With r²SCAN, we obtain for a Zn atom (bonded to 4 O; 3.23 Å from the defect) at an O vacancy holding two H (charge +2; as one H on metal and a hydroxyl; the missing O was bonded to 2 In, 1 Ga and 1 Zn; nearest metals Ga at 2.0 Å, In at 2.2 Å, Zn at 2.5 Å, In at 2.5 Å and Zn at 3.2 Å) in amorphous InGaZnO4 (remark: not checked against measurements; a learned potential made the glass; without the cell's charged background, about 0.2 eV higher per unit of positive charge; with the core hole its sign may differ) an initial-state Zn 1s binding-energy shift (relative to its element's mean in the defect-free film) of 0.11 eV and an initial-state Zn 1s binding-energy shift (relative to the same atom without the defect) of 0.05 eV.